HSE run on MgPdGa (Pnma, #62), (010) surface plane, 6.3 Å film (remark: doubtful) finished: electronic density of states near the Fermi level (within about 0.2 eV) = 0.303 states/eV per atom